Simulation summary

In3(PO4)2 (space group I-43d) by r2SCAN → longitudinal piezoelectric e constant maximised over direction 1.10 C/m2, piezoelectric coefficient d33 maximized over crystal orientation 28.6 pC/N, maximum shear piezoelectric coefficient d 49.5 pC/N, magnitude of the hydrostatic piezoelectric coefficient dh 0.0 pC/N, maximum g33 over all directions 111 mV m/N, highest electromechanical coupling constant K² (thickness mode) 5.1 %
Y₂AgCuO₄ (space group P-6m2, no. 187) by r2SCAN → longitudinal piezoelectric e constant maximised over direction 0.02 C/m2, piezoelectric coefficient d33 maximized over crystal orientation 0.2 pC/N, maximum shear piezoelectric coefficient d 0.3 pC/N, magnitude of the hydrostatic piezoelectric coefficient dh 0.0 pC/N, maximum g33 over all directions 1.6 mV m/N, highest electromechanical coupling constant K² (thickness mode) 0.0 %
Li₂SnSe₃ (space group Cc, no. 9) by r²SCAN+rVV10 and r²SCAN → longitudinal piezoelectric e constant maximised over direction 0.20 C/m2, piezoelectric coefficient d33 maximized over crystal orientation 6.1 pC/N, maximum shear piezoelectric coefficient d 11.0 pC/N, magnitude of the hydrostatic piezoelectric coefficient dh 0.8 pC/N, maximum g33 over all directions 94.9 mV m/N, highest electromechanical coupling constant K² (thickness mode) 0.8 %
TbCrO4 (space group I4122) by r²SCAN+U and HSE06 → longitudinal piezoelectric e constant maximised over direction 0.00 C/m2, piezoelectric coefficient d33 maximized over crystal orientation 0.0 pC/N, maximum shear piezoelectric coefficient d 2.8 pC/N, magnitude of the hydrostatic piezoelectric coefficient dh 0.0 pC/N, maximum g33 over all directions 0.0 mV m/N, highest electromechanical coupling constant K² (thickness mode) 0.0 %